DFT results

When Tl2HgMnCl6 in C2/m is calculated with r²SCAN with spin–orbit coupling, the orbital moments (spins along [−0.14 0 1], Mn) is 0.003 μB and the orbital moments (spins along b, Mn) is 0.003 μB.